[r²SCAN with independent particles and HSE06's gap, at 589 nm] K12Ti2SiS12 (P-421c), gap: HSE06, wavelength: 589, thickness: 500: refractive index n at 589 nm (below the direct band gap) = 2.00, optical birefringence at λ = 589 nm (provided ħω is below the direct bandgap) = 0.035
[r²SCAN with independent particles and HSE06's gap, at 589 nm] monoclinic K2NbO3(OH) (Cm), gap: HSE06, wavelength: 589, thickness: 500: refractive index n at 589 nm (below the direct band gap) = 1.94, optical birefringence at λ = 589 nm (provided ħω is below the direct bandgap) = 0.081
[r²SCAN with independent particles and HSE06's gap, at 589 nm] trigonal Li2AlO2F (P-3m1), gap: HSE06, wavelength: 589, thickness: 500: refractive index n at 589 nm (below the direct band gap) = 1.59, optical birefringence at λ = 589 nm (provided ħω is below the direct bandgap) = 0.018
[r²SCAN with independent particles and HSE06's gap, at 589 nm] scrutinyite-type tin dioxide, gap: HSE06, wavelength: 589, thickness: 500: refractive index n at 589 nm (below the direct band gap) = 2.00, optical birefringence at λ = 589 nm (provided ħω is below the direct bandgap) = 0.032
[r²SCAN with independent particles and HSE06's gap, at 589 nm] SrHg(SCN)4 (I222), gap: HSE06, wavelength: 589, thickness: 500: refractive index n at 589 nm (below the direct band gap) = 2.02, optical birefringence at λ = 589 nm (provided ħω is below the direct bandgap) = 0.600
[r²SCAN+rVV10 with independent particles and G0W0's gap, at 589 nm] monoclinic NbOCl2 (niobium oxide dichloride) (C2), gap: G0W0, wavelength: 589, thickness: 500: refractive index n at 589 nm (below the direct band gap) = 2.34, optical birefringence at λ = 589 nm (provided ħω is below the direct bandgap) = 0.602
[r²SCAN+rVV10 with independent particles and HSE06's gap, at 589 nm] monoclinic RbNbO2Cl2 (P2_1/m), gap: HSE06, wavelength: 589, thickness: 500: refractive index n at 589 nm (below the direct band gap) = 1.98, optical birefringence at λ = 589 nm (provided ħω is below the direct bandgap) = 0.140
[r²SCAN with independent particles and G0W0's gap, at 589 nm] cubic K4TaSe4F (P-43m), gap: G0W0, wavelength: 589, thickness: 500: refractive index n at 589 nm (below the direct band gap) = 1.91, optical birefringence at λ = 589 nm (provided ħω is below the direct bandgap) = 0.000
[r²SCAN+rVV10 with independent particles and HSE06's gap, at 589 nm] KAlH2F2 (P4/mmm), gap: HSE06, wavelength: 589, thickness: 500: refractive index n at 589 nm (below the direct band gap) = 1.53, optical birefringence at λ = 589 nm (provided ħω is below the direct bandgap) = 0.035
[r²SCAN+rVV10 with independent particles and HSE06's gap, at 589 nm] monoclinic Ba2ZnO2I2 (C2/m), gap: HSE06, wavelength: 589, thickness: 500: refractive index n at 589 nm (below the direct band gap) = 2.07, optical birefringence at λ = 589 nm (provided ħω is below the direct bandgap) = 0.066
[r²SCAN+rVV10 with independent particles and G0W0's gap, at 589 nm] SnTa2O6 (C2/c), gap: G0W0, wavelength: 589, thickness: 500: refractive index n at 589 nm (below the direct band gap) = 2.31, optical birefringence at λ = 589 nm (provided ħω is below the direct bandgap) = 0.158
[r²SCAN+rVV10 with independent particles and HSE06's gap, at 589 nm] triclinic KNaBe2F6 (P1), gap: HSE06, wavelength: 589, thickness: 500: refractive index n at 589 nm (below the direct band gap) = 1.32, optical birefringence at λ = 589 nm (provided ħω is below the direct bandgap) = 0.002